First-principles data

Nb in place of one Rh atom in the top plane of the stepped Rh(211) surface | RPBE on rescaled rev-vdW-DF2 geometries (remark: the same calculation in rev-vdW-DF2 missed its lab check on pure metals) | substitution energy E_sub (Nb on the Rh site, elemental solid reference states): -1.22 eV | energy of segregation from the corresponding site 4.5 Å deep to this site (negative if favorable): 0.43 eV
Rh substituting for one Ru atom 3.9 Å beneath the stepped Ru(10-15) surface | RPBE on rescaled rev-vdW-DF2 geometries (remark: the same calculation in rev-vdW-DF2 missed its lab check on pure metals) | substitution energy E_sub (Rh on the Ru site, elemental solid reference states): -0.01 eV
Pd in place of one Ti atom 1.3 Å below the Al-terminated Al3Ti(110) surface | rev-vdW-DF2 (remark: this method missed its lab check on pure metals) | substitution energy E_sub (Pd on the Ti site, elemental solid reference states): 0.11 eV | energy of segregation from the corresponding site 4.0 Å deep to this site (negative if favorable): 0.20 eV
substitutional Pd at the Ti site 3.1 Å below the Si/Ti-terminated TiSi(210) surface, b shortest, a longest axis (b < c < a) | rev-vdW-DF2 (remark: this method missed its lab check on pure metals) | substitution energy E_sub (Pd on the Ti site, elemental solid reference states): 1.58 eV | energy of segregation from the corresponding site 5.1 Å deep to this site (negative if favorable): -0.15 eV
Re on Ti's site in amorphous TiSi, mean over sites | r2SCAN (remark: not checked against measurements; a learned potential made the glass) | substitution energy relative to bulk Re and bulk Ti: 0.93 eV
Pd in place of one Si atom 1.9 Å below the Si-terminated PtSi(011) surface, axes b < a < c | BEEF-vdW on rescaled rev-vdW-DF2 geometries (remark: the same calculation in rev-vdW-DF2 missed its lab check on pure metals) | substitution energy E_sub (Pd on the Si site, elemental solid reference states): 1.00 eV | energy of segregation from the corresponding site 5.1 Å deep to this site (negative if favorable): 0.17 eV
magnesium replacing one silicon atom 4.6 Å beneath the C54-phase TiSi2(131) surface terminated by silicon and titanium, indices refer to a cell with a < b < c | RPBE on rescaled rev-vdW-DF2 geometries (remark: the same calculation in rev-vdW-DF2 missed its lab check on pure metals) | substitution energy E_sub (Mg on the Si site, elemental solid reference states): 1.54 eV
substitutional Ag on one Sc site 4.8 Å below the Sc-terminated ScSi(010) surface, lattice constants c < a < b | BEEF-vdW on rescaled rev-vdW-DF2 geometries (remark: the same calculation in rev-vdW-DF2 missed its lab check on pure metals) | substitution energy E_sub (Ag on the Sc site, elemental solid reference states): 2.53 eV
Hf in place of one N atom in the top plane of the N-terminated ε-TaN(10-11) surface, Hf relaxes off the site | r²SCAN+rVV10 on rescaled rev-vdW-DF2 geometries (remark: the same calculation in rev-vdW-DF2 missed its lab check on pure metals) | E_f(Hf_N) with μ_Hf from bulk Hf and μ_N = E(NH3, g) − 3/2 E(H2): 3.12 eV
substitutional Br at a lattice site 5.2 Å below the ferromagnetic Ni(100) surface | BEEF-vdW on rescaled rev-vdW-DF2 geometries (remark: the same calculation in rev-vdW-DF2 missed its lab check on pure metals) | substitution energy with Br referenced to HBr(g) − ½ H2(g) and Ni to ferromagnetic bulk Ni: 2.81 eV
single Ru_Si defect in the first atomic layer of Ni/Si-terminated NiSi(010), b < a < c setting, Ru relaxes off-site | r²SCAN+rVV10 on rescaled rev-vdW-DF2 geometries (remark: the same calculation in rev-vdW-DF2 missed its lab check on pure metals; a host atom moved far off its site) | substitution energy E_sub (Ru on the Si site, elemental solid reference states): 1.87 eV | energy of segregation from the corresponding site 5.0 Å deep to this site (negative if favorable): -0.99 eV
Li on Ta's site in amorphous Ru37Ta37N26, mean over sites | RPBE on r²SCAN geometries (remark: not checked against measurements; a learned potential made the glass; only 2 sites gave a value) | substitution energy relative to bulk Li and bulk Ta: 1.04 eV